## alpha-quartz SiO2 (P3221), P on Si's site next to a vacancy of O, charge 0, spin 1/2, about C1 symmetry, nucleus: O with 2 Si at 1.61 to 1.64 Å, 1.64 Å from the atom with the most spin, the higher in isotropic coupling's size of 2 such
r2SCAN on HSE06 geometries results
quadrupolar coupling constant χ of oxygen-17: -4.35 MHz
atomic spin population (Voronoi partitioning): 0.077 electrons

## monoclinic HfO2 (P21/c), interstitial Cu, charge 0, spin 1/2, about C1 symmetry, nucleus: O with 4 Hf at 2.12 to 2.30 Å, 2.86 Å from the atom with the most spin
r2SCAN on HSE06 geometries results
remark: this charge is never the stable one
quadrupolar coupling constant χ of oxygen-17: -0.46 MHz
atomic spin population (Voronoi partitioning): 0.064 electrons